LiTi2SiO2 (space group P63/mmc) | r²SCAN | V/N 10.8 A^3/atom